First-principles data

crystal	symmetry	system	method	remark	result
hydroxylated monoclinic ZrO2(-111), with 4.5 bridging OH per nm²	-	reaction O-H* + Si2Cl6 → O-Si(SiCl3)Cl2* + HCl (first ligand exchange; SiCl3 = trichlorosilyl), 1.33 nm² cell	r²SCAN+rVV10	-	zero-point contribution to the reaction energy, with reactants and products each at infinite separation -0.11 eV
breaking of the Si-Ge bond in a cluster model of SiGe, Si(GeH₃)(SiH₃)(OH)-GeH₃, on reaction with F⁻ in the aqueous phase	-	explicit solvation by 3 further H2O, 1 mol dm⁻³ etchant, by an associative mechanism	PBE0-D3(BJ)/SMD//B3LYP-D4	this method missed its lab check; ωB97M-V's barriers for Ge and SiGe are far above those from measured etch rates	ΔG‡ at 25 °C (maximum rise in G from the reactants or any prior minimum) 50.1 kJ mol⁻¹; log10 of the Eyring rate constant per bond (s⁻¹) at 25 °C and 1 M etchant 4.0
zinc blende GaAs	F4̄3m	Mn at the Ga position (Mn_Ga), charge 0, spin 2, about C3v symmetry, nucleus: Mn with 4 As at 2.50 to 2.52 Å, part of the defect and with the most spin	DD-PBE0 on HSE06 geometries	transition-metal guests' couplings missed their lab check; the orbital term is left out, and may be large	⁵⁵Mn isotropic hyperfine coupling constant -60.9 MHz; ⁵⁵Mn anisotropic hyperfine coupling b (A∥ = a + 2b) -5.20 MHz
orthorhombic antipolar ZrO₂ (space group No. 61, Pbca) containing yttrium on 12.5% and tungsten on 6.25% of its cation sites	-	relaxed lattice parameters and positions (zero stress), one Zr₂₆Y₄W₂O₆₄ SQS, no configurational averaging	r²SCAN+rVV10	-	Q_Bader(Y), mean 2.25 e; Q_Bader(Zr), mean 2.69 e; Q_Bader(W), mean 3.13 e; Q_Bader(O), mean -1.33 e